Compound & Symmetry & Method & Absolute c-axis piezoelectric strain coefficient d33 [pC/N] \\
\hline
LiMgScWN4 & No. 7 & r2SCAN, for one domain at 0 K & 29.8 \\
MgGaSiN3 & No. 9 & r2SCAN, for one domain at 0 K & 5.9 \\
rubidium niobate & No. 99 & r2SCAN, for one domain at 0 K & 33.6 \\
CaMgZn2O4 & No. 36 & r2SCAN, for one domain at 0 K & 25.5 \\
ScGaO3 & No. 161 & r2SCAN, for one domain at 0 K & 6.5 \\
BiFe2SbO6 & No. 146 & r2SCAN+U, for one domain at 0 K & 23.4 \\
ordered Sc0.5Al0.5N & No. 33 & r2SCAN, for one domain at 0 K & 46.3 \\
Na6Be3(BO3)4 & No. 161 & r2SCAN, for one domain at 0 K & 1.9 \\
BaZnSnS4 & No. 40 & r2SCAN+rVV10, for one domain at 0 K & 0.4 \\
beta-AgI & P63mc & r2SCAN, for one domain at 0 K & 16.5 \\
Na5LiAl2F12 & R3 & r2SCAN, for one domain at 0 K & 26.3 \\
CaGeN2 & Pna21 & r2SCAN, for one domain at 0 K & 13.9 \\